Formula	Method	Cell volume per atom [Å³/atom]
calcium-ferrite-type CaCo₂O₄	PET-OMat-S (machine-learned potential)	9.6